r2SCAN+rVV10 gives the (100) orthorhombic ordered Ga0.2Al0.8As0.2Sb0.8 surface [Imm2] (8.6 Å thick layer) a conduction band minimum below the vacuum level of 4.1 eV. hybrid DFT (HSE06) gives the (010) monoclinic AgHg2InS4 surface [Cm] (6.2 Å thick layer) an ionization potential (IP) of 6.1 eV. DFT (PBEsol) gives tetragonal K3InBr4 [I4/mmm] a θD from the mean sound velocity of 155.2 K. hybrid DFT (HSE06) predicts that the neutral chromium vacancy (V_Cr) in monoclinic potassium dichromate [C2/c] (supercell size: 44 atoms) has a calculated max. energy gap near EF of 2.737 eV, a calculated energy separation between the highest filled and lowest empty states of 2.737 eV, a net magnetic moment of the simulation cell (spin only) of 6 Bohr magnetons and a max. atomic spin moment ms of 1.707 Bohr magnetons. hybrid DFT (HSE06) predicts that the (001) scheelite lutetium niobate surface [I41/a] (5.4 Å thick layer) has a conduction band minimum below the vacuum level of 2.5 eV. DFT (r2SCAN) gives the neutral nickel vacancy (V_Ni) (site 1 of 2) in trigonal Ni2AgCuAl6 [P3m1] (supercell size: 40 atoms) a D(E) averaged from about 0.4 eV below to about 0.4 eV above EF of 0.204 states/eV per atom. SevenNet-l3i5 (machine-learned potential) gives Hf4CrN4 [I4/m] a V/N of 12 Å3/atom. DFT (r2SCAN) predicts that zirconium at the hafnium position (Zr_Hf) in trigonal HfTa5C6 [P-3m1] (1/4 substitution) has a substitution energy of 0.2 eV. DFT (r2SCAN) gives a neutral Al vacancy in TiAuAl2 [P4/mmm] (32-atom cell) an average displacement of first-nearest-neighbor atoms away from the defect site of -0.031 angstrom and a maximum change in position of a host atom of 0.068 angstrom. DFT (r2SCAN) gives the (100) tetragonal Ta6VFe surface [I4/mmm] (4.5 Å thick layer) an average distance from each atom to its closest neighbor of 2.538 angstrom, a z_max − z_min of the slab's atomic positions of 2.362 angstrom and a minimum interatomic distance of 2.389 angstrom. DFT (r2SCAN) gives the (010) surface of BaGaSnSb3 [P21/m] (4.5 Å film) (remark: doubtful: it includes the strain energy of another functional's geometry) an E_surf of 0.2 J m-2. optB86b-vdW gives the (11-20) rhombohedral MgCu2Se2 surface [R-3m] (11.7 Å thick layer) a conduction band minimum below the vacuum level of 4.6 eV. PBEsol0 gives the neutral niobium vacancy (V_Nb) (site 1 of 2) in monoclinic MgGeNb2O8 [Cm] (supercell size: 36 atoms) (remark: doubtful) a calculated max. energy gap near EF of 1.482 eV. DFT-LDA predicts that a film with its surfaces parallel to the (110) planes of Rh4Pt5 (thickness ≈ 12 Å, indexed as {100} in the underlying cubic cell) has a D(E) averaged from about 0.2 eV below to about 0.2 eV above EF of 1.902 states/eV per atom. DFT (r2SCAN) predicts that hafnium at the tantalum position (Hf_Ta) (site 2 of 3) in tetragonal TiTa3Mo4 [P4/mmm] (1/12 substitution) has a lattice constant a of 4.536 angstrom, a cell parameter along the c axis of 6.417 angstrom, a ⟨d⟩ from the doped site to its 8 NNs of 2.813 angstrom and a per-atom volume change ΔV/V0 of 0.570 %. DFT (r2SCAN) gives the (010) monoclinic ordered Ge0.5Si0.5O2 surface [Pc] (14.2 Å thick layer) an ionization potential (IP) of 8.3 eV. DFT (r2SCAN) predicts that Na substituting for Li in LiSr3NbO6 [R-3c] (1 in 4) has a lattice constant a of 9.810 angstrom, a cell parameter along the c axis of 11.28 angstrom, a ⟨d⟩ from the doped site to its 6 NNs of 2.369 angstrom and a per-atom volume change ΔV/V0 of 0.865 %. DFT (r2SCAN) gives Sc2TaNbO8 [Cm] a me* of 1.07 m0. MS0 gives zinc at the iron position (Zn_Fe) in tetragonal KLaFe2O6 [P4/mmm] (1/8 substitution) a D(E) averaged from about 0.4 eV below to about 0.4 eV above EF of 0.178 states/eV per atom, a spin polarization near the Fermi level of 1.94 %, a net magnetic moment of the simulation cell (spin only) of 22.06 Bohr magnetons and a max. atomic spin moment ms of 3.065 Bohr magnetons. DFT (r2SCAN) gives a neutral S vacancy (next to 2 Ta and 1 Zr) in a sheet of Zr2TaS6 (27-atom cell) a work function Φ of 5.3 eV. HSE12s gives Ti substituting for Zr in HfZrIr4Zn2 [P4/mmm] (1 in 4) (remark: doubtful) a D(E) averaged from about 0.4 eV below to about 0.4 eV above EF of 0.091 states/eV per atom. MACE-MPA-0 (machine-learned potential) predicts that orthorhombic ordered Ba2CuO2I0.5Cl0.5Br [Amm2] has an incompressibility of 22 GPa. hybrid DFT (HSE06) predicts that hexagonal Pd6Sb2P [P-62m] has a D(E) averaged from about 0.2 eV below to about 0.2 eV above EF of 0.440 states/eV per atom. DFT-LDA predicts that the (110) surface of CsRbTe3 [Cmc21] (20.5 Å film) has an ionization potential (IP) of 4.1 eV.